Calculated properties

Within HSE06 ΔSCF on r2SCAN+rVV10 geometries, a surface Si atom (bonded to 3 N and H; 0.4 Å below the adsorbate-free surface's top heavy atom) beside intact adsorbed SiH3(NiPr2) on bare β-Si<sub>3</sub>N<sub>4</sub> (0001) surface (θ = 0.67 nm⁻²) (remark: its lab check passed, but had no case like this; the surface is metastable, as it has a lower form; at best metastable, as a reacted form is lower) is found to have a Si 2p3/2 BE (vs. E<sub>vac</sub> of the adsorbate-free surface, one-point calibration to experiment) of 107.08 eV and a Si 2p3/2 CLS relative to the substrate component of 0.26 eV.